Computed values

formula; symmetry; theory; result
In₃AgPt₂Y₂La; Amm2, no. 38; r2SCAN; "stiffness matrix element C44 41.5 GPa; stiffness matrix element C55 56.8 GPa; stiffness matrix element C66 46.1 GPa"
Ga₂Sr₃N₄; C2/c, no. 15; r2SCAN; "stiffness matrix element C11 164 GPa; stiffness matrix element C12 63.6 GPa; stiffness matrix element C13 66.9 GPa; stiffness matrix element C22 186 GPa; stiffness matrix element C23 60.6 GPa; stiffness matrix element C33 154 GPa"
Ni2Ga2Al; P-3m1; r2SCAN; "stiffness matrix element C11 250 GPa; stiffness matrix element C12 90.0 GPa; stiffness matrix element C13 74.0 GPa; stiffness matrix element C33 332 GPa; stiffness matrix element C44 72.1 GPa; stiffness matrix element C14 -3.3 GPa"
I-Cu2WS4; I-42m; r2SCAN+rVV10; "stiffness matrix element C11 122 GPa; stiffness matrix element C12 14.4 GPa; stiffness matrix element C13 12.6 GPa; stiffness matrix element C33 28.1 GPa; stiffness matrix element C44 12.9 GPa; stiffness matrix element C66 23.4 GPa"
SrAs₂S₄; P1, no. 1; r2SCAN+rVV10; "stiffness matrix element C24 2.3 GPa; stiffness matrix element C25 1.0 GPa; stiffness matrix element C26 -0.6 GPa; stiffness matrix element C34 0.3 GPa; stiffness matrix element C35 -1.3 GPa; stiffness matrix element C36 -0.7 GPa"
Ca₅GeSe₆; C2/m, no. 12; r2SCAN+rVV10; "stiffness matrix element C11 101 GPa; stiffness matrix element C12 27.4 GPa; stiffness matrix element C13 36.8 GPa; stiffness matrix element C22 101 GPa; stiffness matrix element C23 36.7 GPa; stiffness matrix element C33 92.4 GPa"
FeTb₇I₁₂; R-3, no. 148; r2SCAN+rVV10; stiffness matrix element C15 -0.6 GPa
NbSiTe; P4/nmm, no. 129; r2SCAN+rVV10; "stiffness matrix element C11 197 GPa; stiffness matrix element C12 42.1 GPa; stiffness matrix element C13 24.5 GPa; stiffness matrix element C33 57.6 GPa; stiffness matrix element C44 13.0 GPa; stiffness matrix element C66 96.1 GPa"
Al₂ZnAu₄Y; R-3m, no. 166; r2SCAN; "stiffness matrix element C11 192 GPa; stiffness matrix element C12 97.8 GPa; stiffness matrix element C13 87.4 GPa; stiffness matrix element C33 118 GPa; stiffness matrix element C44 34.6 GPa; stiffness matrix element C14 -20.0 GPa"
Sn₃InPt₂Ba₂; Cm, no. 8; r2SCAN; "stiffness matrix element C44 48.9 GPa; stiffness matrix element C55 20.1 GPa; stiffness matrix element C66 15.8 GPa; stiffness matrix element C15 0.2 GPa; stiffness matrix element C25 1.6 GPa; stiffness matrix element C35 -0.5 GPa"
Ta3W4; I4/mmm; r2SCAN; "stiffness matrix element C11 443 GPa; stiffness matrix element C12 185 GPa; stiffness matrix element C13 182 GPa; stiffness matrix element C33 398 GPa; stiffness matrix element C44 107 GPa; stiffness matrix element C66 108 GPa"
Sc₅Ge₂Sb₂; Cmce, no. 64; r2SCAN; "stiffness matrix element C44 36.4 GPa; stiffness matrix element C55 54.0 GPa; stiffness matrix element C66 30.7 GPa"